Calculated properties

We ran a collision-limit estimate on PBE0-D3(BJ) on the gas-phase reaction TaF2(OH)3 → TaF2(OH)2 + OH (remark: not checked against measurements) and found that its log10 k_∞ (s⁻¹), upper bound, 200 °C is -32.8, its log10 k_∞ (s⁻¹), upper bound, 300 °C is -23.9 and its log10 k_∞ (s⁻¹), upper bound, 400 °C is -17.6.
When a free pair of neutral beryllium and lanthanum atoms (state: lowest found, energy reference: free atoms) is calculated with scalar-relativistic PBE0 (remark: not checked against measurements), the pair interaction energy at an interatomic distance of 0.9 Å is 77.88 eV, the pair interaction energy at an interatomic distance of 1 Å is 52.60 eV, the pair interaction energy at an interatomic distance of 1.1 Å is 35.25 eV, the pair interaction energy at an interatomic distance of 1.2 Å is 23.32 eV, the pair interaction energy at an interatomic distance of 1.3 Å is 15.31 eV and the pair interaction energy at an interatomic distance of 1.4 Å is 10.06 eV.
We ran ωB97M-V//ωB97X-D3(BJ) on gaseous SnMe3(dmp) (name: (3-dimethylaminopropyl)trimethyltin) (remark: not checked against measurements) and found that its IE_v is 8.29 eV and its adiabatic ionisation energy to the rearranged cation is 7.12 eV.
We ran LAK on r²SCAN geometries on a Ga atom (bonded to 5 O; 3.59 Å from the defect) at an O vacancy (charge 0; the missing O was bonded to 2 In and 1 Ga; nearest metals Ga at 1.4 Å, In at 1.8 Å, In at 2.3 Å, Zn at 2.7 Å and Zn at 3.4 Å) in In-Ga-Zn oxide (amorphous, 4:2:3 metal atomic ratio) (remark: such values missed their lab check; a learned potential made the glass) and found that its ⁷¹Ga C_Q is 8.9 MHz.